Formula & Case & Method & Remark & Result \\
\hline
cuprite (cuprous oxide) & vanadium replacing Cu & HSE06 & spin-orbit coupling matters here, and is left out; less sure for a partly filled d or f shell; this method missed its lab check & (+/0) defect level above the top of the valence band 1.09 eV; donor ionization energy (+/0) 0.95 eV \\
OH-terminated α-cristobalite SiO2(101) with 4.9 single Si-OH groups per nm² & band of the antisymmetric C-H stretch of CH2 bonded to C and Zn (one mode per cell) at the reacting site after the step O-SiMe3* + ZnEt2 → O-ZnEt* + SiMe3Et (earlier: SiMe3(NMe2) binds at O-H and loses NMe2 as HNMe2), lateral cell size 1.6 nm² & PBEsol & such values missed their lab check in r2SCAN+rVV10; the product may have lower forms & harmonic vibrational wavenumber ν̃ 2965 1/cm \\